Calculated properties

Within PBEsol, Fe incorporated on the Ni sublattice (site 3 of 3) in PdNi3Si4 (space group Pm) (sublattice concentration 1/12) is found to have a substitution energy of 0.07 eV.
the NbSiC2 (11-20) surface (space group R3m) (thickness t = 4.8 Å) was studied in PBE, where its surface energy equals 1.74 J/m2.
Within PBE+D3(BJ), an atomically thin sheet of BiSb3Te6 (space group Pm) (layer count 2) is found to have an electron affinity of 4.32 eV.
In the lab, PtCo (CuAuI type, P4/mmm) shows an ordered moment of 1.6 μB (for Co, atomically ordered). L11 PtCo (space group R-3m) was studied in PBE, where its density of states within about 0.2 eV of the Fermi level equals 1.101 states/eV per atom, its mean Fermi velocity equals 3.781 10⁵ m/s, its spin polarisation near the Fermi level equals -66.65 % and its largest spin moment on one atom equals 1.905 μB.
Within MS2, a (111) film of CaF2 (about 9 Å thick) is found to have an electron affinity of 1.18 eV.
Within PBEsol, a neutral missing Nb atom in ordered Ta0.5Nb0.5C (space group R-3m) (28-atom supercell, elemental reference states) is found to have a formation energy of 4.47 eV.
Cd2AsBr (space group R3m) was studied in PBE+D3(BJ), where its formation energy equals -0.32 eV/atom.
Within PBE+D3(BJ), ScSbSeTe2 (space group R3m) (remark: doubtful) is found to have a density of states within about 0.2 eV of the Fermi level of 0.021 states/eV per atom.